At the SCAN level, HfTiCN (space group P3m1, #156) (1 + 1 superlattice) shows a calculated energy band gap of 0.00 eV. At the PW91 level, K2CdPbPSb (space group Pm, #6) (1 + 1 superlattice) (remark: doubtful: the gap is so narrow that the bands may be crossed or inverted) shows a calculated energy band gap of 0.10 eV. According to PBEsol, ZrTiSi2 (space group P21/m, #11) (2 + 2 superlattice) has a calculated energy band gap of 0.00 eV. At the PBE level, Al2AsP (space group P-4m2, #115) (2 + 2 superlattice) shows a calculated energy band gap of 1.48 eV.